Computed values

[rev-vdW-DF2] (CH3)2NNH2(ads) → CH3N(CH3)NH(ads) + H(ads) on ε-TaN(10-11) (N termination): length of the breaking N-H bond in the transition state = 1.35 Å, imaginary frequency of the transition state (magnitude, rigid slab) = 1113 cm⁻¹, net adsorbate charge at the transition state from Bader analysis = -0.03 e, zero-point energy correction to the forward activation energy = -0.17 eV
[rev-vdW-DF2] splitting of surface-bound NH into hydrogen and nitrogen adatoms on the (111) face of iridium already carrying 5.8 NH per square nanometer, lateral cell area: 1.03 nm² (remark: the layer rearranges into a higher form than its reference, and a lower one may exist): length of the breaking N-H bond in the transition state = 1.42 Å, imaginary frequency of the transition state (magnitude, rigid slab) = 1150 cm⁻¹, net adsorbate charge at the transition state from Bader analysis = -0.62 e, zero-point energy correction to the forward activation energy = -0.16 eV
[rev-vdW-DF2] decomposition of surface-bound CH3C(CH2)NH to surface-bound CH3C(CH2)N and hydrogen adatom on Cu(111): length of the breaking N-H bond in the transition state = 1.61 Å, imaginary frequency of the transition state (magnitude, rigid slab) = 1103 cm⁻¹, net adsorbate charge at the transition state from Bader analysis = -0.68 e, zero-point energy correction to the forward activation energy = -0.23 eV
[rev-vdW-DF2] reaction MoCp(NH)* → MoCpN* + H* on Mo/N-terminated β-Mo2N(001): length of the breaking N-H bond in the transition state = 1.44 Å, imaginary frequency of the transition state (magnitude, rigid slab) = 1215 cm⁻¹, net adsorbate charge at the transition state from Bader analysis = -0.59 e, zero-point energy correction to the forward activation energy = -0.21 eV
[rev-vdW-DF2] Ti(NH)Cl* → TiNCl* + H* on N/Ti-terminated TiN(100) (remark: the barrier may be too low, as DFT didn't follow the whole path): length of the breaking N-H bond in the transition state = 1.45 Å, imaginary frequency of the transition state (magnitude, rigid slab) = 1208 cm⁻¹, net adsorbate charge at the transition state from Bader analysis = -0.58 e, zero-point energy correction to the forward activation energy = -0.11 eV
[rev-vdW-DF2] decomposition of surface-bound N2H4 to surface-bound NH2NH and hydrogen adatom on Mo(111): length of the breaking N-H bond in the transition state = 1.32 Å, imaginary frequency of the transition state (magnitude, rigid slab) = 1247 cm⁻¹, net adsorbate charge at the transition state from Bader analysis = -0.36 e, zero-point energy correction to the forward activation energy = -0.18 eV
[rev-vdW-DF2] dissociation of adsorbed N2H4 into adsorbed NH2NH and H on Ru(0001) with 1.3 preadsorbed ethylbenzene molecules per nm², 1.59 nm² cell, PhEt: ethylbenzene: length of the breaking N-H bond in the transition state = 1.48 Å, imaginary frequency of the transition state (magnitude, rigid slab) = 1157 cm⁻¹, net adsorbate charge at the transition state from Bader analysis = -0.21 e, zero-point energy correction to the forward activation energy = -0.25 eV
[rev-vdW-DF2] CHNH2* → CHNH* + H* on Hf/N-terminated HfN(100): length of the breaking N-H bond in the transition state = 1.35 Å, imaginary frequency of the transition state (magnitude, rigid slab) = 1171 cm⁻¹, net adsorbate charge at the transition state from Bader analysis = -0.98 e, zero-point energy correction to the forward activation energy = -0.18 eV
[rev-vdW-DF2] dissociation of adsorbed CH3C(CH)NH2 into CH3C(CH)NH* and H* on Si-terminated CoSi2(111): length of the breaking N-H bond in the transition state = 1.30 Å, imaginary frequency of the transition state (magnitude, rigid slab) = 1406 cm⁻¹, net adsorbate charge at the transition state from Bader analysis = -0.82 e, zero-point energy correction to the forward activation energy = -0.19 eV
[rev-vdW-DF2] decomposition of surface-bound CNH2 to surface-bound CNH and hydrogen adatom on Rh(111): length of the breaking N-H bond in the transition state = 1.46 Å, imaginary frequency of the transition state (magnitude, rigid slab) = 1298 cm⁻¹, net adsorbate charge at the transition state from Bader analysis = -0.23 e, zero-point energy correction to the forward activation energy = -0.20 eV
[rev-vdW-DF2] the reaction CH3NH* → CH3N* + H* on Si-terminated TiSi(210) (axes b < c < a): length of the breaking N-H bond in the transition state = 1.40 Å, imaginary frequency of the transition state (magnitude, rigid slab) = 1252 cm⁻¹, net adsorbate charge at the transition state from Bader analysis = -1.19 e, zero-point energy correction to the forward activation energy = -0.18 eV
[rev-vdW-DF2] the reaction CH3NH* → CH3N* + H* on Si-terminated C54-TiSi2(111): length of the breaking N-H bond in the transition state = 1.48 Å, imaginary frequency of the transition state (magnitude, rigid slab) = 1315 cm⁻¹, net adsorbate charge at the transition state from Bader analysis = -1.23 e, zero-point energy correction to the forward activation energy = -0.20 eV